Simulation summary

Within PBE0@PBE, ZnO in F-43m (at 1.5 GPa) is found to have a calculated band gap of 3.20 eV. In experiments on ZnO (zinc blende, F-43m) at ambient pressure, the band gap is 3.27 eV.
Within PBE0, Si2N2O in Cmc21 is found to have a calculated band gap of 7.28 eV.
copper dialuminide in P4/mmm (on the lattice of IrAl2) was studied in PBE, where its calculated band gap equals 0.00 eV. In experiments on unstrained CuAl2 (CuAl2 type, I4/mcm), the band gap is 0 eV (a metal, no gap).
zinc silicon nitride in R-3m (-1.6% biaxial strain in the (0001) plane) was studied in mBJ, where its calculated band gap equals 3.90 eV.
α-beryllium sulfate (-1% biaxial strain in the (001) plane) was studied in LDA, where its calculated band gap equals 7.08 eV.
Within HSE06@PBE, wurtzite magnesium selenide in P6_3mc is found to have a calculated band gap of 3.56 eV. Experiment gives MgSe (zincblende, F-43m) a band gap of 4.0 eV.
Within PBE+SOC, B1 strontium sulfide (+4.5% shear strain between [001] and [110]) is found to have a calculated band gap of 2.32 eV. Experiment gives unstrained SrS (rock salt, Fm-3m) a band gap of 4.3 eV (indirect).
ordered PbTe0.25Se0.75 in Pm-3m was studied in HSE06, where its calculated band gap equals 0.62 eV.
Within PBE, Pd2AuInSn in P3m1 is found to have a calculated band gap of 0.00 eV.
Within HSEsol, zinc-blende GaP in F-43m is found to have a calculated band gap of 2.19 eV. Experimentally, it has a band gap of 2.24 eV (300 K).
Si2CSn in Fmm2 was studied in LAK, where its calculated band gap equals 0.31 eV.
Mg2Si in Fm-3m (-2.4% biaxial strain in the (001) plane, other dimensions held) was studied in HSE06, where its calculated band gap equals 0.44 eV. When unstrained Mg2Si (Fm-3m) is measured, the band gap is 0.78 eV (0 K).